| crystal | case | theory | total spin-up minus spin-down population of the Cd atoms [electrons] | total spin-up minus spin-down population of the Ga atoms [electrons] | total spin-up minus spin-down population of the P atoms [electrons] |
|---|---|---|---|---|---|
| 3C-GaP | Cd–Cd defect pair (Cd<sub>Ga</sub>–Cd<sub>Ga</sub>), net charge -1, spin state S = 1/2, defect symmetry ~C2v | HSE06 hybrid DFT | 0.08 | 0.04 | 0.89 |